According to PBEsol on rescaled r2SCAN geometries, cleavage fracture on (100) planes in cubic Cu (copper) (Fm-3m) (fracture between adjacent planes of atoms initially 1.79 Å apart) (remark: not checked against measurements) has a Griffith work of fracture after relaxation in a 1×1 in-plane cell (both fracture surfaces together) of 3.65 J m-2, an ideal work of separation W_sep to create two unrelaxed surfaces of 3.68 J m-2 and an ideal cleavage strength (rigid separation, estimated at the opening where the r2SCAN stress peaks) of 24.9 GPa.